Calculated properties

Formula & Space group & Case & Functional & Result \\
\hline
TiPSe & No. 71 & - & DFT-PBEsol & frequency of the lowest Γ-point optical mode (negative values denote imaginary frequencies) 137.9 cm⁻¹ \\
Mg$_{2}$Pb$_{3}$S$_{3}$Se$_{2}$ & No. 166 & (11$\bar{2}$0) facet, 8.0 Å film & DFT-PBEsol & electron affinity (EA) 3.41 eV \\
Mo$_{6}$CuPt & No. 200 & - & AM05 & arithmetic mean of the Voigt and Reuss shear moduli 113.2 GPa; Hill Young's modulus E$_{H}$ 299.2 GPa; enthalpy of mixing ΔH$_{mix}$ from the Pm$\bar{3}$n end members Mo$_{3}$Pt and Mo$_{3}$Cu -8.862 meV/atom; Poisson's ratio from the Hill-averaged bulk and shear moduli 0.322; polycrystalline longitudinal elastic wave velocity v$_{l}$ 6.067 km/s; v$_{t}$ (polycrystal) 3.112 km/s \\
NiBiAsO$_{5}$ & No. 2 & Co$_{Ni}$ defect, 1 in 4 & DFT-PBEsol & total spin magnetic moment of the cell 9 μ_B; highest spin magnetic moment among all atomic sites 2.529 μ_B \\